SG4 predicts that Ta substituting for Ti (12-fold site) in Ti5Te4 (I4/m) (1 in 15) has a density of electronic states g(E) within roughly 0.4 eV on either side of the Fermi level of 0.736 states/eV per atom.
r2SCAN meta-GGA gives a P substitutional on O (PO) (site 1 of 2) in orthorhombic Ti2O3 (titanium sesquioxide) (Immm) (1 in 27) a density of electronic states g(E) within roughly 0.4 eV on either side of the Fermi level of 0.541 states/eV per atom.
GGA-PBEsol predicts that a neutral vacancy on the Mg sublattice (VMg) (site 1 of 4) in tetragonal Mg9In2Al (P4/mmm) (48-atom cell) has a density of electronic states g(E) within roughly 0.4 eV on either side of the Fermi level of 0.419 states/eV per atom.
rSCAN predicts that L12 titanium trialuminide (Pm-3m) has a density of electronic states g(E) within roughly 0.4 eV on either side of the Fermi level of 0.528 states/eV per atom.
r2SCAN meta-GGA gives cubic MgRuNiAl (F-43m) a density of electronic states g(E) within roughly 0.4 eV on either side of the Fermi level of 0.402 states/eV per atom.
HSE06 hybrid DFT predicts that monoclinic Zr3FeSi3 (C2/m) has a density of electronic states g(E) within roughly 0.4 eV on either side of the Fermi level of 0.307 states/eV per atom.
GGA-PBEsol gives rhombohedral Co2Cu5 (R-3m) a density of electronic states g(E) within roughly 0.4 eV on either side of the Fermi level of 0.527 states/eV per atom, a spin polarization near the Fermi level of -37.73 % and a maximum local spin moment of 1.630 μB.
OFR2 predicts that tetragonal Mg3Y2 (P4/mmm) has a density of electronic states g(E) within roughly 0.4 eV on either side of the Fermi level of 0.836 states/eV per atom.
r²SCAN+rVV10 gives beta-niobium subcarbide a density of electronic states g(E) within roughly 0.4 eV on either side of the Fermi level of 0.437 states/eV per atom.
HISS predicts that Zr substituting for Hf in Hf6NO (P-31c) (8.33% Zr) has a density of electronic states g(E) within roughly 0.4 eV on either side of the Fermi level of 0.344 states/eV per atom.
r2SCAN meta-GGA predicts that a Gd substitutional on La (GdLa) (site 1 of 2) in tetragonal CaLa5S8 (I-4) (1 in 10) has a density of electronic states g(E) within roughly 0.4 eV on either side of the Fermi level of 0.596 states/eV per atom, a spin polarization near the Fermi level of -13.78 %, a total spin magnetic moment of the cell of 7.425 μB and a maximum local spin moment of 7.130 μB.
DFT-LDA gives Y2Pt3CuGe4 (P-4m2) a density of electronic states g(E) within roughly 0.4 eV on either side of the Fermi level of 0.429 states/eV per atom.
r2SCAN meta-GGA predicts that a neutral O interstitial (O_i) in tetragonal Y3ScIr4 (P4/mmm) (32-atom cell) has a density of electronic states g(E) within roughly 0.4 eV on either side of the Fermi level of 0.363 states/eV per atom.
r²SCAN+SOC gives a Ni substitutional on Au (NiAu) in A15 Ti3Au (12.5% Ni) a density of electronic states g(E) within roughly 0.4 eV on either side of the Fermi level of 1.041 states/eV per atom.
HSE06 hybrid DFT gives a Ga substitutional on Ge (GaGe) (site 2 of 2) in monoclinic Ge2Si3C3 (Pm) (1 in 8) a density of electronic states g(E) within roughly 0.4 eV on either side of the Fermi level of 0.107 states/eV per atom.
r²SCAN+SOC gives a neutral Mo antisite on the Pd site (MoPd) (next to 2 Mg, 2 Mo and 8 Pd) in tetragonal MgMoPd6 (P4/mmm) (32-atom cell) a density of electronic states g(E) within roughly 0.4 eV on either side of the Fermi level of 0.585 states/eV per atom.